formula, space group, method, result
TaNbBi2, Pmm2, PET-MAD-S 1.6 (machine-learned potential), "Hill-averaged shear modulus G_H 65.40 GPa; E_VRH 166.8 GPa; Voigt-Reuss-Hill Poisson ratio ν_VRH 0.275; speed of sound (longitudinal, polycrystalline) 4.102 km s⁻¹; polycrystalline transverse sound velocity 2.284 km s⁻¹; Θ_D (elastic) 266.6 K"
PdFe₂, #227, PET-OMat-S (machine-learned potential), Hill-averaged shear modulus G_H 70.64 GPa; E_VRH 182.5 GPa; single-crystal elastic constant C11 216.8 GPa; single-crystal elastic constant C12 110.6 GPa; single-crystal elastic constant C44 85.50 GPa; Voigt-Reuss-Hill Poisson ratio ν_VRH 0.292